Q: What does DFT (LDA) give for cesium thallium tin chloride (CsTlSnCl₆) (space group F4̄3m, cubic) (remark: doubtful: it includes the strain energy of another functional's geometry)?
A: The mixing energy relative to Tl₂SnCl₆ and Cs₂SnCl₆ in the Fm3̄m structure is 6.293 meV per atom.